r2SCAN run on rhombohedral Lu₂MgSiO₆ in R-3 (remark: doubtful) finished: harmonic average of the effective mass of holes over crystal directions = 2.231 mₑ
PBEsol run on chalcopyrite MgGeP₂ finished: harmonic average of the effective mass of holes over crystal directions = 0.272 mₑ, median optical transition energy = 4.103 eV
r2SCAN run on Si2C3 in C2/m, +2% uniaxial strain along [100], other dimensions held finished: harmonic average of the effective mass of holes over crystal directions = 0.417 mₑ, elastic strain energy = 4.860 meV atom⁻¹, axial stress under uniaxial loading (tensile positive) = 7.604 GPa
rVV10 run on monoclinic C₆H₂₀Cl₂N₂O₁₀ in C2/c, at 1.5 GPa (remark: doubtful) finished: harmonic average of the effective mass of holes over crystal directions = 8.186 mₑ
TM run on rhombohedral In₃ScS₆ in R-3 finished: harmonic average of the effective mass of holes over crystal directions = 0.940 mₑ
r2SCAN run on Li3SbS3 in R-3, +2% biaxial strain in the (0001) plane finished: harmonic average of the effective mass of holes over crystal directions = 0.890 mₑ, elastic strain energy = 3.261 meV atom⁻¹, mean in-plane stress (negative in compression) = 0.992 GPa
LDA run on monoclinic HgAu₂SiSSe₃ in Cm (remark: doubtful) finished: harmonic average of the effective mass of holes over crystal directions = 0.443 mₑ
r2SCAN run on rhombohedral Ag₃Cs₃As₂ in R-3m finished: harmonic average of the effective mass of holes over crystal directions = 1.023 mₑ